Calculated properties

According to r²SCAN ΔSCF, a Hf atom (bonded to 4 O at 2.02 to 2.30 Å, 1 C at 2.06 Å and 1 N at 2.19 Å; bonded to the added C; 2.3 Å into the monoclinic HfO2(010) from the electrode's outer plane) at C on O's site (2.2 Å into the monoclinic HfO2(010) from the electrode's outer plane) in a stack of monoclinic HfO$_{2}$(010) sandwiched between TiN(001) electrodes (remark: atoms' shifts narrowly missed their lab check; one small model of the interface; the stack has a lower, rebuilt form; includes a wider rearrangement of the stack; without the defect, a final state screened by an electron from the metal, up to 1 eV under the poorly screened one; the frozen core made Hf's shifts 21% too large in test molecules) has a ΔE$_{B}$(Hf 4f) relative to the same atom in the defect-free system of -1.00 eV. According to PBEsol ΔSCF on r²SCAN geometries, a F–F defect pair (F$_\text{O}$–F$_\text{O}$) in monoclinic hafnium oxide (charge -2, on the O site with 3 Hf at 2.04 to 2.14 Å, atom: Hf with 5 O at 2.06 to 2.66 Å and 1 F at 2.25 Å, 1.8 Å from the defect) (remark: such values missed their lab check, which had only other elements; the frozen core may make Hf's shifts 10 to 20% too large) has a Hf 4f BE shift vs. pristine crystal of -1.84 eV. According to HSE06 ΔSCF on r²SCAN geometries, a vacancy–H defect pair (Va$_\text{Hf}$–H$_\text{i}$) in HfZrO$_{4}$ (HZO) (space group Pc, #7) (polar orthorhombic phase, Hf and Zr in alternate (001) planes, charge -1, atom: Hf with 6 O at 2.00 to 2.24 Å, 3.8 Å from the defect) (remark: such values missed their lab check, which had only other elements; the frozen core may make Hf's shifts 10 to 20% too large) has a Hf 4f BE shift vs. pristine crystal of 0.00 eV. At the HSE06 ΔSCF level, a Hf atom (bonded to 7 O at 1.98 to 2.32 Å; 7.1 Å into the amorphous HfSiO4 from the interface) in a stack of HfSiO4 on Si(001) (remark: atoms' shifts narrowly missed their lab check; one small model of the interface; a final state kept from drawing electrons into an empty level; the frozen core made Hf's shifts 21% too large in test molecules) shows a Hf 4f core-level shift with respect to the mean binding energy in the a-HfSiO$_{4}$ interior of -0.02 eV. According to HSE06 ΔSCF, a Hf atom (bonded to 6 O at 2.04 to 2.29 Å; 2.2 Å from the defect's centre; 1.4 Å into the monoclinic HfO2 from the interface) at an O vacancy (charge +1; spin moment 1 μB; 1.5 Å into the monoclinic HfO2 from the interface) in a stack of layer of (001)-oriented m-HfO$_{2}$ with an amorphous SiO$_{2}$ underlayer (remark: atoms' shifts narrowly missed their lab check; one small model of the interface; the mean of any spin-split line; the frozen core made Hf's shifts 21% too large in test molecules) has a ΔE$_{B}$(Hf 4f) relative to the same atom in the defect-free system of -0.01 eV. At the HSE06 ΔSCF level, a Hf atom (bonded to 6 O at 2.04 to 2.24 Å; 2.3 Å from the defect's centre; 3.7 Å into the amorphous HfO2 from the interface) at an O vacancy (charge +1; spin moment 1 μB; 4.1 Å into the amorphous HfO2 from the interface) in a stack of a-HfO$_{2}$/a-Al$_{2}$O$_{3}$ stack (remark: atoms' shifts narrowly missed their lab check; one small model of the interface; the mean of any spin-split line; includes a wider rearrangement of the stack; includes a move of the unpaired electrons, which photoemission may not show; the frozen core made Hf's shifts 21% too large in test molecules) shows a ΔE$_{B}$(Hf 4f) relative to the same atom in the defect-free system of -0.70 eV. According to LAK ΔSCF on r²SCAN geometries, a Hf atom (bonded to 4 O at 1.94 to 2.14 Å and 1 Pt at 2.63 Å; 2.3 Å into the amorphous HfO2 from the electrode's outer plane) in a stack of amorphous HfO$_{2}$ sandwiched between two Pt(111) electrodes (remark: atoms' shifts narrowly missed their lab check; one small model of the interface; the stack has a lower, rebuilt form; the shift's zero is unsure by a few tenths of an eV; the frozen core made Hf's shifts 21% too large in test molecules) has a Hf 4f BE shift (reference: mean peak position in amorphous HfO$_{2}$, 3–5.5 Å from the metal) of -0.65 eV. According to HSE06 ΔSCF on r²SCAN geometries, Hf on In's site next to Li on Zn's site in InGaZnO4 (space group P2/m) (Ga and Zn ordered in rows, charge 0, on the In site with 6 O at 2.17 to 2.23 Å, atom: Hf with 7 O at 2.03 to 2.35 Å, part of the defect) (remark: such values missed their lab check, which had only other elements; the frozen core may make Hf's shifts 10 to 20% too large) has a Hf 4f core-level binding energy shift relative to substitutional Hf on the Ga site in charge state +1 of -0.12 eV. According to PBEsol ΔSCF on HSE06+D3(BJ) geometries, a Hf atom (bonded to 7 O at 2.01 to 2.28 Å and 1 H at 2.27 Å; bonded to the added H; 5.7 Å into the amorphous HfO2 from the interface) at interstitial H (charge +1; 3.7 Å into the amorphous HfO2 from the interface) in a stack of amorphous HfO2 on monolayer MoS2 (remark: atoms' shifts narrowly missed their lab check; one small model of the interface; the frozen core made Hf's shifts 21% too large in test molecules) has a ΔE$_{B}$(Hf 4f) relative to the same atom in the defect-free system of 0.41 eV, a Hf 4f ΔBE, initial-state part (with defect minus without, same atom) of 0.41 eV and a ΔE$_{B}$^final(Hf 4f), screening term only, vs. the same atom without the defect of 0.00 eV.